Relaxed structures from a DFT study of S on O's site near the interface of amorphous HfO2 on monolayer MoS2

They can include metastable forms and reference structures, such as a clean host or a free molecule. Learned potentials proposed many of the starting structures, and made any amorphous part.

A periodic cell (H8Hf46Mo16O95S33, charge +4), relaxed in r2SCAN+rVV10:
198
Lattice="12.6898 0 0 0 10.9897 0 0 0 19.6023" pbc="T T T"
S 11.028 6.851 1.54
S 4.655 1.389 1.645
S 7.807 1.385 1.568
S 11.036 1.388 1.585
S 6.226 4.131 1.596
S 9.43 4.113 1.565
S 12.643 4.106 1.627
S 1.527 6.86 1.609
S 4.648 6.888 1.641
S 7.811 6.878 1.559
S 3.105 9.632 1.634
S 6.232 9.636 1.619
S 9.427 9.64 1.56
S 12.641 9.621 1.55
S 1.531 1.39 1.69
S 3.084 4.121 1.655
Mo 9.414 0.474 3.101
Mo 12.598 0.454 3.141
Mo 7.836 3.22 3.115
Mo 11.024 3.218 3.134
Mo 9.414 5.961 3.088
Mo 12.603 5.958 3.137
Mo 1.5 8.693 3.147
Mo 7.837 8.707 3.118
Mo 11.036 8.695 3.077
Mo 3.099 0.456 3.219
Mo 6.25 0.472 3.169
Mo 1.494 3.206 3.22
Mo 4.672 3.219 3.196
Mo 3.095 5.954 3.198
Mo 6.257 5.964 3.15
Mo 4.67 8.707 3.192
S 10.985 6.875 4.629
S 9.451 9.605 4.615
S 1.458 1.348 4.738
S 7.854 1.397 4.68
S 10.977 1.377 4.668
S 6.29 4.139 4.706
S 9.422 4.148 4.664
S 12.571 4.148 4.722
S 1.482 6.871 4.715
S 4.697 6.87 4.735
S 7.861 6.883 4.672
S 3.074 9.594 4.737
S 6.288 9.621 4.723
S 12.591 9.593 4.655
S 4.687 1.385 4.756
S 3.099 4.131 4.763
H 9.002 10.141 6.704
H 8.961 3.433 7.113
H 11.112 7.492 7.096
O 2.45 2.119 7.185
O 11.799 10.715 7.204
O 11.987 2.629 7.285
O 12.045 7.583 7.332
O 9.06 10.86 7.342
H 6.228 5.463 7.386
O 6.654 6.336 7.479
Hf 10.645 1.253 7.556
O 1.529 4.82 7.555
O 3.573 6.663 7.592
O 5.263 3.922 7.747
O 4.243 9.858 7.773
O 8.894 2.85 7.89
O 1.837 9.851 7.895
O 5.107 1.14 8.232
Hf 3.527 4.762 8.236
Hf 3.039 0.584 8.285
Hf 0.96 2.914 8.289
O 10.961 5.076 8.264
Hf 12.589 9.362 8.348
O 7.505 9.018 8.446
Hf 0.053 5.893 8.512
Hf 6.523 2.635 8.627
Hf 3.183 8.283 8.57
Hf 5.916 10.253 8.806
O 1.228 7.591 9.014
O 7.429 0.717 9.248
O 0.954 1.166 9.238
Hf 7.14 7.081 9.194
O 10.406 0.748 9.444
O 9.054 6.498 9.356
O 10.637 8.889 9.365
Hf 9.031 10.102 9.395
O 2.9 3.221 9.548
O 7.425 4.439 9.516
Hf 9.557 4.475 9.518
O 5.229 8.126 9.516
O 0.501 4.308 9.825
O 3.642 5.561 10.134
O 3.074 0.23 10.289
O 0.363 9.774 10.3
O 12.165 6.595 10.421
O 5.88 2.588 10.498
O 11.033 3.232 10.501
O 2.991 8.347 10.711
O 5.697 10.602 10.747
O 8.38 8.576 10.827
Hf 10.159 7.4 10.88
O 8.452 2.687 11.04
O 6.436 6.252 11.04
Hf 1.081 0.577 11.127
Hf 0.821 8.028 11.124
Hf 4.562 7.013 11.215
Hf 10.209 1.639 11.29
O 10.195 5.386 11.303
O 8.799 10.973 11.319
Hf 7.013 1.091 11.397
Hf 2.922 3.984 11.417
Hf 6.804 4.207 11.51
Hf 12.141 4.707 11.545
Hf 3.948 10.206 11.799
O 1.46 5.371 11.962
O 1.731 2.319 12.081
O 11.589 8.345 12.068
O 11.953 0.803 12.159
O 4.84 4.226 12.275
O 1.958 10.249 12.435
O 5.137 8.615 12.476
Hf 8.172 9.324 12.73
O 8.172 4.692 13.017
O 3.699 6.51 13.046
O 9.228 7.423 12.967
O 1.468 7.882 13.013
O 4.406 0.618 13.053
O 6.759 2.457 13.071
O 7.026 10.896 13.159
O 9.752 1.776 13.312
O 12.234 3.554 13.297
O 12.105 6.143 13.51
O 9.865 9.845 13.53
O 2.725 4.023 13.714
Hf 1.738 6.083 13.916
Hf 11.119 0.384 14.047
Hf 11.012 8.027 13.982
Hf 1.247 2.615 14.107
O 6.013 5.964 14.13
Hf 8.409 3.018 14.243
Hf 4.915 7.7 14.278
Hf 1.538 9.487 14.307
Hf 5.785 0.912 14.411
Hf 4.598 4.49 14.389
Hf 8.036 6.31 14.369
O 7.131 8.33 14.388
O 12.22 9.688 14.457
O 1.662 0.587 14.637
Hf 11.512 4.788 14.934
O 3.444 9.027 14.851
O 4.643 2.522 15.139
O 10.087 6.266 15.11
O 12.318 1.745 15.342
O 0.845 4.564 15.269
O 3.401 5.969 15.387
O 0.916 7.474 15.366
O 10.149 3.348 15.514
O 7.848 4.56 15.486
O 7.43 1.775 15.555
O 10.048 0.443 15.749
O 5.616 10.332 15.673
O 10.107 8.629 15.904
O 1.993 2.616 16.248
O 5.197 7.752 16.324
O 5.29 4.592 16.512
O 7.876 6.921 16.471
Hf 6.999 8.815 16.509
O 1.604 9.728 16.55
Hf 1.143 0.71 16.64
Hf 3.903 9.629 16.802
Hf 10.803 1.972 16.872
O 11.808 5.467 16.897
Hf 4.074 2.498 17.071
Hf 10.276 6.907 17.131
O 3.228 0.569 17.246
O 8.038 10.384 17.154
Hf 1.137 4.272 17.28
Hf 7.198 5.028 17.305
Hf 0.987 7.873 17.258
Hf 10.179 10.077 17.323
O 11.965 0.196 17.428
Hf 3.896 6.113 17.36
Hf 7.535 1.439 17.51
O 1.718 6.078 17.819
O 3.094 8.052 17.788
O 11.787 8.174 17.822
O 3.192 4.161 17.884
O 5.621 1.63 17.953
O 12.26 3.025 17.981
O 7.841 3.329 18.015
O 5.621 9.345 18.123
O 9.561 1.134 18.175
O 9.109 5.614 18.283
O 9.204 8.394 18.307
O 5.71 6.092 18.508
H 9.46 4.832 18.727
H 5.86 10.101 18.674
S 0.737 2.224 18.966
H 5.904 6.884 19.025
H 9.037 8.221 19.238

A periodic cell (H8Hf46Mo16O95S33, charge +3, net moment 1 μB), relaxed in r2SCAN+rVV10:
198
Lattice="12.6898 0 0 0 10.9897 0 0 0 19.6023" pbc="T T T"
S 7.632 1.388 1.542
S 7.639 6.869 1.524
S 10.839 6.86 1.526
S 12.435 9.63 1.546
S 9.255 9.67 1.536
S 4.456 1.383 1.593
S 10.83 1.4 1.601
S 2.87 4.107 1.613
S 6.041 4.116 1.551
S 9.256 4.112 1.56
S 12.422 4.122 1.608
S 1.313 6.869 1.568
S 4.448 6.883 1.569
S 2.9 9.637 1.579
S 6.046 9.645 1.572
S 1.3 1.374 1.731
Mo 6.059 0.475 3.128
Mo 9.218 0.482 3.113
Mo 4.478 3.209 3.147
Mo 7.644 3.22 3.098
Mo 2.895 5.958 3.139
Mo 6.06 5.963 3.091
Mo 9.23 5.964 3.081
Mo 12.411 5.965 3.126
Mo 1.315 8.701 3.117
Mo 4.479 8.707 3.128
Mo 7.647 8.709 3.073
Mo 10.838 8.7 3.07
Mo 12.387 0.441 3.162
Mo 2.905 0.452 3.183
Mo 1.295 3.22 3.204
Mo 10.826 3.229 3.157
S 7.65 6.889 4.634
S 10.793 6.883 4.634
S 9.237 9.595 4.602
S 1.274 1.348 4.738
S 4.495 1.383 4.719
S 7.636 1.4 4.674
S 10.78 1.378 4.7
S 2.921 4.141 4.728
S 6.081 4.149 4.663
S 9.212 4.157 4.67
S 12.391 4.168 4.725
S 1.312 6.877 4.689
S 4.502 6.874 4.671
S 2.897 9.592 4.706
S 6.085 9.617 4.674
S 12.406 9.573 4.658
H 9.025 10.136 6.684
H 11.253 7.412 6.974
H 9.045 3.368 7.133
O 2.494 2.007 7.188
O 12.076 2.572 7.316
O 11.9 10.666 7.276
H 6.291 5.376 7.393
O 12.136 7.489 7.359
O 9.156 10.811 7.362
O 6.68 6.26 7.524
O 3.639 6.614 7.541
Hf 10.734 1.202 7.57
O 1.587 4.739 7.572
O 5.337 3.856 7.745
O 4.306 9.776 7.792
O 8.98 2.786 7.912
O 1.905 9.75 7.946
O 5.167 1.067 8.239
Hf 3.6 4.726 8.18
Hf 3.094 0.488 8.288
Hf 1.057 2.829 8.302
O 11.046 4.942 8.344
O 7.561 8.985 8.42
Hf 12.657 9.275 8.378
Hf 0.115 5.804 8.52
Hf 6.578 2.562 8.621
Hf 3.264 8.189 8.59
Hf 5.974 10.202 8.814
O 1.315 7.475 9.032
Hf 7.189 7.069 9.185
O 7.505 0.666 9.262
O 1.035 1.088 9.267
O 9.086 6.38 9.351
O 10.686 8.825 9.362
Hf 9.096 10.066 9.386
O 10.47 0.712 9.481
O 3.01 3.18 9.509
O 7.495 4.307 9.539
O 5.288 8.066 9.538
Hf 9.612 4.354 9.569
O 0.672 4.235 9.925
O 3.631 5.586 10.064
O 3.155 0.177 10.302
O 0.443 9.669 10.339
O 12.18 6.517 10.393
O 5.95 2.51 10.508
O 11.139 3.147 10.579
O 3.062 8.275 10.747
Hf 10.173 7.321 10.821
O 8.416 8.527 10.792
O 5.787 10.552 10.758
O 6.505 6.193 11.006
O 8.565 2.616 11.11
Hf 0.914 7.88 11.113
Hf 1.16 0.491 11.152
Hf 2.828 4.028 11.309
O 10.247 5.315 11.33
Hf 4.625 6.915 11.251
O 8.886 10.901 11.335
Hf 7.094 1.04 11.408
Hf 10.303 1.543 11.359
Hf 6.821 4.153 11.495
Hf 12.18 4.664 11.578
Hf 4.034 10.14 11.802
O 1.464 5.526 11.931
O 1.7 2.335 12.031
O 11.623 8.249 12.021
O 4.822 4.306 12.168
O 12.047 0.711 12.252
O 5.255 8.563 12.435
O 2.079 10.236 12.46
Hf 8.23 9.276 12.721
O 9.267 7.375 12.899
O 8.19 4.665 12.988
O 1.486 7.911 13.015
O 4.518 0.527 13.082
O 6.803 2.425 13.067
O 3.752 6.556 13.113
O 7.133 10.876 13.179
O 9.826 1.64 13.415
O 12.271 3.638 13.382
O 2.722 4.062 13.611
O 9.903 9.802 13.609
O 12.188 6.184 13.669
Hf 1.804 6.117 13.945
Hf 11.075 7.953 13.861
Hf 11.215 0.285 14.136
Hf 1.262 2.664 14.051
O 6.034 5.939 14.111
Hf 8.472 3.003 14.218
Hf 4.612 4.493 14.314
Hf 8.062 6.266 14.334
Hf 5.045 7.74 14.285
O 7.191 8.267 14.338
Hf 1.622 9.466 14.33
Hf 5.878 0.882 14.43
O 1.724 0.605 14.542
O 12.259 9.522 14.478
O 3.557 9.086 14.844
O 4.785 2.557 15.045
O 10.043 6.354 15.121
Hf 11.584 4.912 15.204
O 0.932 4.696 15.311
O 12.449 1.749 15.363
O 10.191 3.38 15.439
O 3.443 5.849 15.434
O 1.285 7.556 15.379
O 7.863 4.513 15.468
O 7.573 1.752 15.593
O 5.82 10.257 15.657
O 10.627 0.262 16.074
O 2.228 2.717 16.104
O 9.365 8.878 16.11
O 5.277 7.74 16.322
O 7.841 6.854 16.44
Hf 1.492 0.782 16.53
O 5.331 4.522 16.531
Hf 7.188 8.854 16.547
O 1.467 9.792 16.586
O 11.942 6.457 16.683
Hf 4.06 9.567 16.802
Hf 10.996 2.183 16.857
O 3.493 0.56 16.975
Hf 4.261 2.652 17.016
Hf 10.062 7.194 17.1
O 12.028 3.864 17.236
Hf 0.792 7.846 17.211
Hf 1.32 4.254 17.256
Hf 7.218 5.052 17.297
Hf 3.901 6.178 17.375
O 7.924 10.552 17.478
Hf 7.607 1.593 17.59
Hf 9.934 10.187 17.611
O 3.051 8.07 17.702
O 1.704 6.099 17.824
O 11.474 8.726 17.768
O 12.645 1.221 18.013
O 5.692 1.736 17.975
O 3.295 4.172 17.997
O 7.906 3.448 18.146
O 5.705 9.27 18.132
O 9.709 1.278 18.151
O 9.23 5.644 18.157
O 8.804 8.371 18.414
O 5.729 6.111 18.486
H 9.616 4.928 18.675
H 5.98 9.988 18.717
S 1.127 2.079 18.829
H 5.937 6.913 18.985
H 8.579 8.063 19.299

A periodic cell (H8Hf46Mo16O95S33, charge +4), relaxed in r2SCAN+rVV10:
198
Lattice="12.6898 0 0 0 10.9897 0 0 0 19.6023" pbc="T T T"
S 12.234 9.824 1.442
S 4.317 1.603 1.486
S 7.476 1.601 1.49
S 10.626 1.627 1.53
S 2.715 4.34 1.514
S 5.893 4.319 1.499
S 9.081 4.319 1.537
S 12.226 4.343 1.529
S 1.134 7.08 1.474
S 4.303 7.082 1.479
S 7.478 7.064 1.486
S 10.653 7.053 1.477
S 2.737 9.835 1.457
S 5.89 9.857 1.496
S 9.071 9.873 1.467
S 1.115 1.613 1.599
Mo 12.195 0.645 3.039
Mo 2.752 0.657 3.039
Mo 5.892 0.684 3.049
Mo 2.73 6.177 3.043
Mo 5.889 6.167 3.037
Mo 1.143 8.922 3.008
Mo 4.308 8.917 3.028
Mo 7.474 8.913 3.012
Mo 10.662 8.905 2.996
Mo 9.05 0.686 3.056
Mo 4.305 3.417 3.06
Mo 7.475 3.42 3.066
Mo 10.66 3.431 3.114
Mo 1.125 3.465 3.091
Mo 9.061 6.168 3.054
Mo 12.241 6.178 3.056
S 9.065 9.797 4.537
S 1.123 1.564 4.581
S 4.308 1.583 4.617
S 7.463 1.587 4.626
S 10.634 1.559 4.643
S 2.743 4.357 4.629
S 5.887 4.351 4.61
S 9.049 4.354 4.643
S 1.154 7.106 4.593
S 4.316 7.097 4.595
S 7.467 7.101 4.592
S 10.641 7.102 4.586
S 2.725 9.824 4.592
S 5.898 9.825 4.595
S 12.241 9.794 4.556
S 12.247 4.376 4.66
H 9.018 10.114 6.694
H 11.283 7.372 6.967
H 9.072 3.335 7.146
O 2.497 1.94 7.165
O 12.087 2.542 7.294
O 12.17 7.452 7.344
O 11.921 10.637 7.261
H 6.33 5.333 7.404
O 9.186 10.774 7.376
O 6.748 6.204 7.535
Hf 10.753 1.17 7.588
O 1.637 4.701 7.584
O 3.691 6.561 7.589
O 5.372 3.812 7.777
O 4.339 9.749 7.796
O 9.014 2.742 7.916
O 1.934 9.726 7.945
Hf 3.638 4.676 8.235
Hf 3.124 0.464 8.301
O 5.202 1.03 8.259
Hf 1.071 2.788 8.281
O 11.069 4.927 8.338
O 7.599 8.942 8.434
Hf 12.681 9.242 8.356
Hf 0.156 5.764 8.531
Hf 6.618 2.517 8.645
Hf 3.292 8.167 8.581
Hf 6.008 10.159 8.827
O 1.343 7.453 9.03
Hf 7.232 7.024 9.197
O 7.542 0.616 9.29
O 1.054 1.066 9.282
O 9.121 6.333 9.374
O 10.727 8.774 9.364
Hf 9.135 10.016 9.4
O 10.504 0.67 9.496
O 3.027 3.11 9.535
O 5.331 8.028 9.539
O 7.554 4.239 9.573
Hf 9.668 4.313 9.575
O 0.641 4.181 9.878
O 3.701 5.486 10.132
O 3.178 0.142 10.327
O 0.459 9.651 10.324
O 12.262 6.471 10.431
O 5.995 2.457 10.538
O 11.162 3.084 10.606
O 3.099 8.239 10.726
Hf 10.228 7.269 10.825
O 8.462 8.473 10.806
O 5.812 10.499 10.773
O 6.529 6.129 11.021
Hf 0.955 7.891 11.105
Hf 1.192 0.452 11.157
O 8.597 2.543 11.171
Hf 4.664 6.901 11.237
O 10.314 5.269 11.33
Hf 7.132 0.98 11.432
Hf 10.342 1.481 11.392
Hf 2.962 3.907 11.374
O 8.93 10.841 11.359
Hf 6.886 4.091 11.528
Hf 12.249 4.595 11.577
Hf 4.066 10.109 11.826
O 1.544 5.327 11.978
O 11.671 8.217 12.029
O 1.75 2.264 12.078
O 4.897 4.148 12.248
O 12.092 0.656 12.293
O 5.262 8.514 12.466
O 2.087 10.138 12.457
Hf 8.281 9.215 12.733
O 9.322 7.316 12.907
O 8.27 4.594 13.015
O 1.556 7.793 13.005
O 4.553 0.486 13.111
O 6.859 2.358 13.127
O 3.814 6.446 13.095
O 7.165 10.8 13.192
O 12.323 3.555 13.418
O 9.889 1.578 13.468
O 9.949 9.745 13.641
O 2.798 3.946 13.713
O 12.238 6.1 13.653
Hf 11.124 7.893 13.861
Hf 1.883 6.013 13.951
Hf 1.306 2.589 14.088
O 6.103 5.851 14.131
Hf 11.264 0.209 14.171
Hf 8.534 2.931 14.255
Hf 8.125 6.198 14.347
Hf 5.082 7.635 14.294
O 7.24 8.193 14.341
Hf 1.674 9.349 14.329
Hf 4.696 4.39 14.364
Hf 5.931 0.82 14.458
O 12.319 9.447 14.468
O 1.788 0.521 14.564
O 3.608 9.004 14.87
O 4.802 2.454 15.118
O 10.118 6.291 15.124
Hf 11.65 4.85 15.17
O 12.541 1.696 15.449
O 0.989 4.597 15.37
O 3.533 5.807 15.44
O 1.312 7.448 15.376
O 10.279 3.311 15.524
O 7.939 4.447 15.496
O 7.628 1.683 15.627
O 5.887 10.198 15.686
O 10.786 0.165 16.143
O 9.45 8.798 16.12
O 2.243 2.608 16.319
O 5.354 7.666 16.32
Hf 1.558 0.647 16.527
O 7.917 6.783 16.453
Hf 7.269 8.78 16.532
O 5.398 4.432 16.564
O 1.468 9.677 16.581
O 12.011 6.291 16.727
Hf 4.16 9.484 16.82
Hf 11.089 2.118 16.922
O 3.526 0.453 17.038
Hf 4.316 2.582 17.086
Hf 10.137 7.098 17.11
Hf 0.84 7.756 17.221
Hf 1.357 4.222 17.329
Hf 7.284 4.983 17.319
Hf 3.973 6.119 17.395
O 12.137 3.703 17.476
O 8.005 10.472 17.474
Hf 7.668 1.512 17.622
Hf 10.004 10.094 17.637
O 3.126 8.01 17.704
O 11.557 8.605 17.766
O 1.785 6.054 17.876
O 5.75 1.634 18.013
O 3.363 4.135 18.041
O 5.815 9.149 18.143
O 0.17 1.115 18.218
O 9.78 1.188 18.176
O 7.955 3.373 18.17
O 9.292 5.561 18.169
O 8.906 8.29 18.432
O 5.801 6.084 18.49
H 9.689 4.836 18.664
H 6.088 9.861 18.736
H 6.017 6.94 18.89
S 1.27 1.923 19.094
H 8.661 7.975 19.31

A periodic cell (H8Hf46Mo16O95S33, charge +2), relaxed in r2SCAN+rVV10:
198
Lattice="12.6898 0 0 0 10.9897 0 0 0 19.6023" pbc="T T T"
S 7.883 1.677 1.53
S 11.107 1.684 1.542
S 9.519 4.385 1.546
S 7.882 7.131 1.544
S 11.114 7.129 1.482
S 0.048 9.937 1.485
S 9.514 9.936 1.467
S 4.735 1.691 1.612
S 0.032 4.401 1.578
S 3.173 4.425 1.643
S 6.309 4.407 1.588
S 1.609 7.154 1.56
S 4.731 7.182 1.611
S 3.196 9.947 1.577
S 6.311 9.937 1.569
S 1.656 1.732 1.661
Mo 11.122 8.994 3.001
Mo -0.001 0.752 3.089
Mo 6.335 0.763 3.136
Mo 9.498 0.756 3.055
Mo 7.923 3.5 3.104
Mo 11.104 3.501 3.119
Mo 6.33 6.249 3.136
Mo 9.506 6.243 3.061
Mo 12.687 6.251 3.096
Mo 1.594 9.001 3.088
Mo 4.757 9.008 3.148
Mo 7.925 8.992 3.055
Mo 3.184 0.761 3.187
Mo 1.586 3.529 3.206
Mo 4.759 3.503 3.184
Mo 3.173 6.262 3.173
S 9.544 9.881 4.543
S 11.059 1.634 4.643
S 7.947 7.18 4.642
S 11.071 7.191 4.577
S 12.679 9.885 4.596
S 1.534 1.649 4.694
S 4.773 1.666 4.741
S 7.942 1.668 4.659
S 6.373 4.424 4.698
S 9.51 4.433 4.655
S 12.647 4.452 4.702
S 1.558 7.187 4.681
S 4.773 7.182 4.716
S 3.151 9.895 4.703
S 6.379 9.905 4.678
S 3.187 4.438 4.762
H 8.971 10.079 6.674
H 11.228 7.344 6.947
H 8.982 3.307 7.138
O 2.469 1.943 7.24
O 11.811 10.575 7.277
O 12.023 2.508 7.372
H 6.246 5.319 7.365
O 12.089 7.408 7.381
O 9.069 10.753 7.356
O 6.641 6.197 7.507
O 3.597 6.522 7.542
Hf 10.675 1.137 7.558
O 1.528 4.654 7.593
O 5.276 3.767 7.732
O 4.243 9.676 7.804
O 8.921 2.721 7.912
O 1.839 9.651 7.941
O 5.097 0.973 8.244
Hf 3.539 4.635 8.175
Hf 3.03 0.385 8.296
Hf 1.013 2.745 8.345
O 10.969 4.875 8.353
O 7.494 8.899 8.424
Hf 12.593 9.196 8.386
Hf 0.047 5.715 8.531
Hf 6.506 2.478 8.619
Hf 3.201 8.087 8.598
Hf 5.907 10.112 8.822
O 1.256 7.379 9.048
Hf 7.118 6.981 9.191
O 7.429 0.584 9.259
O 0.971 0.982 9.272
O 9.016 6.306 9.363
O 10.615 8.751 9.373
Hf 9.025 9.989 9.379
O 10.393 0.644 9.459
O 2.946 3.105 9.538
O 7.412 4.239 9.533
O 5.221 7.975 9.547
Hf 9.534 4.283 9.574
O 0.596 4.148 9.939
O 3.563 5.503 10.066
O 3.09 0.078 10.307
O 0.374 9.575 10.347
O 12.108 6.437 10.399
O 5.87 2.428 10.5
O 11.057 3.077 10.578
Hf 10.103 7.246 10.835
O 2.994 8.185 10.757
O 8.342 8.447 10.792
O 5.72 10.458 10.768
O 6.43 6.108 11.016
O 8.478 2.545 11.089
Hf 0.848 7.788 11.129
Hf 1.09 0.4 11.164
Hf 10.219 1.469 11.342
Hf 2.759 3.946 11.334
O 10.171 5.241 11.342
Hf 4.548 6.822 11.266
O 8.804 10.824 11.321
Hf 7.016 0.96 11.408
Hf 6.738 4.069 11.496
Hf 12.102 4.583 11.589
Hf 3.96 10.042 11.812
O 1.385 5.436 11.944
O 1.642 2.235 12.044
O 11.556 8.151 12.045
O 11.959 0.628 12.216
O 4.74 4.213 12.181
O 5.176 8.468 12.452
O 1.999 10.128 12.462
Hf 8.136 9.185 12.719
O 9.178 7.287 12.904
O 8.1 4.592 12.989
O 1.408 7.805 13.034
O 4.438 0.441 13.078
O 6.714 2.348 13.054
O 3.66 6.455 13.109
O 7.059 10.799 13.182
O 9.731 1.572 13.377
O 12.225 3.564 13.374
O 2.636 3.968 13.644
O 9.822 9.704 13.569
O 12.113 6.102 13.706
Hf 10.976 7.877 13.885
Hf 1.707 6.002 13.974
Hf 11.122 0.213 14.11
Hf 1.175 2.552 14.07
O 5.947 5.845 14.12
Hf 8.384 2.933 14.209
Hf 4.528 4.396 14.341
Hf 7.974 6.191 14.35
Hf 4.944 7.634 14.304
O 7.097 8.184 14.342
Hf 1.532 9.362 14.341
Hf 5.794 0.791 14.434
O 1.625 0.492 14.547
O 12.162 9.451 14.512
O 3.466 8.986 14.843
O 4.676 2.445 15.06
O 9.954 6.283 15.134
Hf 11.511 4.836 15.237
O 12.309 1.64 15.285
O 10.097 3.337 15.373
O 0.851 4.573 15.387
O 3.371 5.785 15.424
O 1.177 7.443 15.394
O 7.754 4.438 15.473
O 7.475 1.683 15.583
O 5.708 10.189 15.672
O 10.323 0.237 15.955
O 2.089 2.564 16.142
O 9.283 8.79 16.097
O 5.186 7.673 16.329
O 5.209 4.424 16.537
O 7.737 6.788 16.459
Hf 1.336 0.643 16.553
Hf 7.08 8.79 16.552
O 1.463 9.645 16.587
O 11.834 6.347 16.73
Hf 10.833 2.085 16.81
Hf 3.919 9.44 16.824
O 3.368 0.449 17.035
Hf 4.139 2.483 17.03
Hf 9.968 7.127 17.113
O 11.879 3.74 17.241
Hf 0.71 7.707 17.234
Hf 7.102 4.979 17.301
Hf 1.182 4.016 17.355
Hf 3.763 6.001 17.391
O 7.84 10.47 17.47
Hf 7.509 1.507 17.578
Hf 9.875 10.134 17.578
O 12.288 0.836 17.735
O 2.948 7.901 17.729
O 11.419 8.66 17.716
O 1.584 5.908 17.817
O 5.598 1.621 17.985
O 3.184 3.996 18.02
O 9.58 1.218 18.144
O 7.791 3.373 18.131
O 5.592 9.193 18.15
O 9.106 5.582 18.164
O 8.787 8.348 18.431
O 5.588 6.006 18.497
H 9.497 4.879 18.697
H 5.851 9.915 18.739
S 0.684 1.591 18.88
H 5.759 6.814 19.002
H 8.564 8.069 19.33
